| compound | space group | method | mean electron mass [m_e] |
|---|---|---|---|
| monoclinic Cl2 F1 Ge1 Tl1 | P2_1/m | r²SCAN | 0.62 |
| triclinic As1 Cl1 F5 Li1 | P1 | r²SCAN+rVV10 | 1.17 |
| tetragonal lead fluoride iodide | P4/nmm | r²SCAN | 0.38 |
| trigonal sodium hexafluoroplumbate(IV) | P-31m | r²SCAN+rVV10 | 0.99 |
| rhombohedral cadmium dichloride | R-3m | r²SCAN+D4 | 0.40 |
| tetragonal iodine(V) fluoride | I4 | r²SCAN | 1.87 |